Simulation summary

freestanding Hf<sub>0.5</sub>Zr<sub>0.5</sub>O<sub>2</sub> membrane with (001) faces and 6 cation layers, derived from the antipolar orthorhombic Pbca polymorph, indexing cell: 10.0 × 5.2 × 5.1 Å, cation order: alternating Hf/Zr planes, H<sub>2</sub>O coverage: 2 per 53 Å² cell on each face by r2SCAN on r2SCAN+rVV10 geometries (remark: not checked against measurements) -> energy with respect to the bulk monoclinic (P21/c) phase and isolated H<sub>2</sub>O at 0 K 170.4 meV per cation, bulk energy of the parent phase with respect to monoclinic P21/c bulk 41.3 meV per cation
vacuum-separated ZrO<sub>2</sub> (101) slab containing 5 cation planes and constructed from the tetragonal structure (space group P42/nmc), reference cell for hkl: 3.6 × 3.6 × 5.2 Å, adsorbate loading per face: 1 H<sub>2</sub>O per 45 Å² by r2SCAN on r2SCAN+rVV10 geometries (remark: not checked against measurements) -> energy with respect to the bulk monoclinic (P21/c) phase and isolated H<sub>2</sub>O at 0 K 269.8 meV per cation, bulk energy of the parent phase with respect to monoclinic P21/c bulk 79.8 meV per cation
free-standing (011) slab of monoclinic (P21/c) HfO<sub>2</sub> with 8 cation layers, 37 Å² surface cell, 5 H<sub>2</sub>O added to each of the top and bottom faces by r2SCAN on r2SCAN+rVV10 geometries (remark: not checked against measurements) -> energy with respect to the bulk monoclinic (P21/c) phase and isolated H<sub>2</sub>O at 0 K -230.8 meV per cation